| compound | symmetry | case | functional | remark | result |
|---|---|---|---|---|---|
| hexagonal boron nitride | - | beryllium incorporated on the boron sublattice complexed with a missing nitrogen atom (Be$_\text{B}$–v$_\text{N}$), at the measured lattice, charge -2, atom: Be with 2 N at 1.60 Å and 2 B at 2.10 Å, part of the defect | PBEsol ΔSCF on r2SCAN geometries | such values missed their lab check, which had only other elements | ΔE$_B$(Be 1s) relative to Be_B (q = -1) 0.17 eV |
| 4H-SiC | P63mc | Be on Si's site next to interstitial F, 4H polytype, charge -1, on the Si site with 4 C at 1.89 to 1.90 Å, atom: Be with 1 F at 1.54 Å and 3 C at 1.80 to 1.87 Å, part of the defect | HSE06 ΔSCF on r2SCAN geometries | such values missed their lab check, which had only other elements | ΔE$_B$(Be 1s) relative to Be_Si (q = -2) 1.06 eV |
| beta-gallia | #12 | beryllium incorporated on the gallium sublattice complexed with hafnium incorporated on the gallium sublattice (Be$_\text{Ga}$–Hf$_\text{Ga}$), charge 0, on the Ga site with 6 O at 1.94 to 2.08 Å and the Ga site with 4 O at 1.84 to 1.87 Å, atom: Be with 4 O at 1.63 to 1.74 Å, part of the defect | HSE06 ΔSCF on r2SCAN geometries | such values missed their lab check, which had only other elements | ΔE$_B$(Be 1s) relative to Be_Ga (q = -1) 0.47 eV |